DFT results

Crystal & Space group & Case & Method & Remark & Result \\
\hline
pyrochlore In2Ge2O7 & - & uniaxial [110] strain of +2.4%, laterally clamped & DFT-HSE06 & - & average nearest-neighbor distance 1.951 Å; d_min(Ge–first shell) 1.876 Å; d_max from Ge to its first coordination shell 1.929 Å \\
TaNbVO6 & Cm & 120° spin spiral & DFT-PBEsol & - & average nearest-neighbor distance 1.891 Å \\
TiNi4Al5 & P4/mmm & under biaxial strain of +2% in the (001) plane, other dimensions fixed & DFT-r2SCAN & - & average nearest-neighbor distance 2.542 Å; d_min(Al–first shell) 2.504 Å; d_max from Al to its first coordination shell 2.512 Å \\
beta-UCdO4 & - & uniaxial [001] strain of +2.4%, laterally clamped & DFT-r2SCAN & - & average nearest-neighbor distance 2.080 Å; d_min(U–first shell) 1.936 Å; d_max from U to its first coordination shell 2.206 Å \\
Hf3Zr3GaBi2 & P-62m & under biaxial strain of +4.5% in the (11-20) plane, other dimensions fixed & DFT-r2SCAN & - & average nearest-neighbor distance 2.907 Å; d_min(Hf–first shell) 2.745 Å; d_max from Hf to its first coordination shell 3.692 Å \\
Ti3Co2NiSi3 & Cm & under biaxial strain of +1.5% in the (001) plane, other dimensions fixed & DFT-r2SCAN & - & average nearest-neighbor distance 2.386 Å; d_min(Co–first shell) 2.339 Å; d_max from Co to its first coordination shell 2.601 Å \\
Nb3Te2 & I4/mmm & uniaxial [110] strain of +1.5%, laterally clamped & r²SCAN+D3(BJ) & - & average nearest-neighbor distance 2.873 Å; d_min(Nb–first shell) 2.869 Å; d_max from Nb to its first coordination shell 3.015 Å \\
MgSn2Sb2 & R-3m & at the lattice parameters of MgSn2As2 & DFT-r2SCAN & - & average nearest-neighbor distance 2.851 Å; average distance from the Sb site to its 6 nearest neighbors 2.857 Å \\
CrPt2Al & P4/mmm & at the lattice parameters of CrPt2Ga & DFT-r2SCAN & - & average nearest-neighbor distance 2.726 Å; average distance from the Al site to its 12 nearest neighbors 2.757 Å \\
Ga2SnGeO7 & Cm & at the lattice parameters of In2SnGeO7 & DFT-HSE06 & - & average nearest-neighbor distance 1.861 Å; average distance from the Ga site to its 6 nearest neighbors 2.201 Å \\
L12 Pt3Ag & Pm-3m & +2.25% uniaxial strain along [111], other dimensions held & DFT-r2SCAN & - & average nearest-neighbor distance 2.809 Å; d_min(Ag–first shell) 2.809 Å; d_max from Ag to its first coordination shell 2.851 Å \\
WMoO6 & - & nanosheet, under an in-plane biaxial strain of -1% & DFT-r2SCAN & - & average nearest-neighbor distance 1.774 Å; z_max − z_min of the atomic positions 6.415 Å; d_min(O–first shell) 1.669 Å; d_max from O to its first coordination shell 1.986 Å \\
Al5Te6 & C2/m & on the lattice of In5Te6 & DFT-PBEsol & - & average nearest-neighbor distance 2.851 Å; average distance from the Al site to its 6 nearest neighbors 2.989 Å \\
CaMn2Sb2 & P-3m1 & under biaxial strain of +3% in the (0001) plane, other dimensions fixed & DFT-PBEsol & not the ground state & average nearest-neighbor distance 2.743 Å; d_min(Ca–first shell) 3.186 Å; d_max from Ca to its first coordination shell 3.186 Å \\
CaIrAl4Si2 & P4/mmm & [100], [001] shear strain component = +2.4% & DFT-r2SCAN & - & average nearest-neighbor distance 2.543 Å; d_min(Ca–first shell) 3.131 Å; d_max from Ca to its first coordination shell 3.524 Å \\
Y3AsS & P21/m & at the lattice parameters of Sc3AsS & DFT-r2SCAN & - & average nearest-neighbor distance 2.611 Å; mean first-shell distance at the Y site 2.686 Å \\
Sn2S3Se & C2/m & at the lattice parameters of Zr2S3Se & rev-vdW-DF2 & - & average nearest-neighbor distance 2.594 Å; average distance from the Sn site to its 6 nearest neighbors 2.618 Å \\
Hf2VW3 & P4/mmm & at the lattice parameters of Ta2VW3 & DFT-r2SCAN & - & average nearest-neighbor distance 2.718 Å; average distance from the Hf site to its 14 nearest neighbors 2.968 Å \\
Cd5Be3S7Te & Cm & uniaxial [010] strain of -3%, laterally clamped & DFT-HSE06 & - & average nearest-neighbor distance 2.255 Å; d_min(Be–first shell) 2.050 Å; d_max from Be to its first coordination shell 2.375 Å \\
AmOCl & P4/nmm & uniaxial [110] strain of +2.25%, laterally clamped & DFT-PBEsol & - & average nearest-neighbor distance 2.555 Å; d_min(O–first shell) 2.307 Å; d_max from O to its first coordination shell 2.307 Å \\
VNbO4 & P21/m & [001], [100] shear strain component = +2.25% & DFT-PBEsol & - & average nearest-neighbor distance 1.859 Å; d_min(Nb–first shell) 1.816 Å; d_max from Nb to its first coordination shell 2.075 Å \\
Sc8AsP3Te4 & R-3m & at the lattice parameters of Sc8AsP3Se4 & DFT-r2SCAN & - & average nearest-neighbor distance 2.636 Å; average distance from the Te site to its 6 nearest neighbors 2.857 Å \\
Ta5WCo6 & Immm & at the lattice parameters of Ta5WMo6 & DFT-r2SCAN & - & average nearest-neighbor distance 2.756 Å; average distance from the Co site to its 8 nearest neighbors 2.776 Å \\
Ba2TiSnO6 & P4/mmm & [001], [110] shear strain component = +5.4% & DFT-HSE06 & - & average nearest-neighbor distance 2.152 Å; d_min(Sn–first shell) 2.032 Å; d_max from Sn to its first coordination shell 2.078 Å \\